DFT results

## ordered GaTe0.5S2.5 in P1
r²SCAN results
E_form: -0.5 eV/atom

## ScRuNiAl in F-43m
LDA results
E_form: -0.7 eV/atom